Simulation summary

* 4H-SiC, Re_Si defect, 4H polytype, charge +1, spin 1, on the quasi-cubic site of Si, about C3v symmetry, nucleus: C with 3 Si at 1.89 to 1.91 Å and 1 Re at 1.97 Å, 1.97 Å from the atom with the most spin, mean of 3 alike: r2SCAN on HSE06 geometries local spin population from Voronoi analysis 0.050 electrons
* HCOOH* → COOH* + H* on Mo(110), 1.1 C6H5CH3 per nm² precoverage, 1.75 nm² cell: rev-vdW-DF2 (remark: this method missed its lab check on clean surfaces' barriers; the barrier may be too high, as the path starts above the reactants' lowest state; the clean surface's cell may differ in width) transition-state energy relative to that on the clean surface, both referenced to the gas phase -0.05 eV
* cubic ZnS (F-43m) with I on 1.56% of the S sites (4.0×10²⁰ cm⁻³), periodic array of neutral dopants, at the undoped r2SCAN lattice, no spin-orbit coupling: LAK on r2SCAN geometries (remark: the same calculation in HSE06 missed its lab check) optical band gap widening of the undoped host with the same number of electrons in the rigid-band model 0.742 eV, electron effective mass from the plasma frequency (undoped host, rigid bands, same n) 0.375 m0, unscreened plasma energy of the undoped host in the rigid-band approximation at the same electron concentration 1.21 eV
* bulk GaSb (F-43m) in which Se substitutes for 6.25% of the Sb (N_Se = 1.1×10²¹ cm⁻³), periodic array of neutral dopants, at the undoped r2SCAN+rVV10 lattice, no spin-orbit coupling: LAK on r2SCAN geometries (remark: not checked against measurements) undoped-host L-valley offset E_L − E_c 0.132 eV, L-valley energy relative to the conduction band edge (doped minus undoped) 0.244 eV, CBM-referenced energy of the pristine host's conduction valley at 0.81 of the Γ→X path 0.467 eV, doping-induced change in the Δ-valley energy (k = 0.81 ΓX) relative to the conduction band edge 0.276 eV
* dissociation of adsorbed Si2H6 into adsorbed SiH3SiH2 and H on Cl-precovered Ru(0001) (5.9 Cl atoms per nm²), 1.02 nm² cell: optB88-vdW//rev-vdW-DF2 (remark: the same calculation in rev-vdW-DF2 missed its lab check on clean surfaces' barriers) apparent activation energy relative to the gas-phase reactant -2.50 eV
* beta-Si3N4 (space group P63/m), B on Si's site next to C on Si's site, net spin 2 μB at charge +1 and 1 μB at charge 0, in a metastable form at charge +1: HISS (remark: this method missed its lab check) (0/+1) charge transition level above the VBM 0.77 eV, (0/+1) charge transition level below the CBM 5.86 eV
* a shorted capacitor of polar (Pca21) ZrO2 (001) between W(110) electrodes, 8 cation planes thick, bcc W strained to fit the film, abrupt single-domain model, polarization counted from cubic fluorite, with 1 O added for each outermost cation at its top interface, polarized away from the top interface, planes counted from the interface that the polarization points away from: r2SCAN+rVV10 (remark: not checked against measurements) cation ⟨q_Bader⟩ in cation layer 7 2.67 e, cation ⟨q_Bader⟩ in cation layer 8 2.30 e
* amorphous In-Ga-Zn oxide (In:Ga:Zn = 1:4:1), O atom (bonded to 3 Ga; 3.63 Å from the defect) at an O vacancy (charge 0; the missing O was bonded to 1 In, 1 Ga and 2 Zn; nearest metals Zn at 1.7 Å, In at 1.7 Å, Zn at 1.8 Å, Ga at 2.4 Å and Ga at 3.6 Å): HSE06 on r2SCAN geometries (remark: such values missed their lab check; a learned potential made the glass) nuclear quadrupole coupling constant C_Q of ¹⁷O 6.29 MHz
* ZrO2 (zirconium oxide) (space group Pca2_1), polar orthorhombic structure, axes b < c < a, in shear on (110) along [001], other stresses relaxed: GGA-PBEsol (remark: not checked against measurements; the functionals may not fail in the same way; the crystal gives way abruptly) engineering shear strain γ_m corresponding to the stress maximum 8.8 %
* Ni2Si (nickel silicide) (space group Pnma), Mg_i defect: RPBE on r2SCAN geometries (remark: not checked against measurements; the whole cell distorts, so it may depend on the cell's size; it pushes an atom of Ni off its site) E_sol(Mg) vs. bulk Mg 3.42 eV
* near-interfacial O_i defect in the a-HfO2/single-layer WS2 heterostructure, 0.1 Å into the monolayer WS2 from interface 1, bonded to 1 S at charge 0, bonded to 1 H + 1 Hf at charge -2, Fermi level at the VBM of monolayer WS2, against O2 molecules: HISS (remark: one site in one model; the defect moves or rebonds away from this site; not checked against measurements) defect formation energy in charge state -2 1.88 eV
* F_i defect in amorphous In-Ga oxide, cation ratio In:Ga = 1:2, mean over sites: HISS (remark: a learned potential made the glass; not checked against measurements; a lower hop is often missed; one hop doesn't show how mobile it is) lowest energy barrier for one F jump between sites at charge state -1 1.16 eV